compound; symmetry; case; functional; result
Zn3S2Se; R3m; +3% biaxial strain in the (0001) plane; LDA; "E_strained − E_unstrained 15.84 meV atom⁻¹; mean biaxial stress (tension positive) 4.044 GPa"
Cs2PbF6; No. 164; at 4.5 gigapascals; r2SCAN; "lattice parameter a 6.204 Å; length of lattice vector c 4.734 Å; D_calc 6.176 g cm⁻³; average distance from each atom to its closest neighbor 2.257 Å; minimum first-shell coordination distance d_min of F 2.067 Å; largest F–ligand distance in the first coordination shell 2.067 Å"
Rb2VI3F; No. 71; -; HSE06; lowest zone-centre optic mode frequency (negative when imaginary) 32.23 1/cm
Mg2SO; Cmmm; -; r2SCAN+D3(BJ)-ATM; static dielectric constant ε0 6.4